Simulation summary

r2SCAN+rVV10//rev-vdW-DF2 predicts that CH2CH2I adsorbed on Rh(111) with an F precoverage of 9.9 nm⁻² (1.01 nm² of surface per periodic cell) (remark: the same calculation in rev-vdW-DF2 missed its lab check on clean surfaces; the slab's lower magnetic state isn't used) has a formation energy relative to CH4(g), HI(g) and H2(g) of 0.51 eV.